Simulation summary

Q: What does r2SCAN give for Mn5Pd4Au [P4/mmm, #123]?
A: The formation energy is -0.49 eV per atom.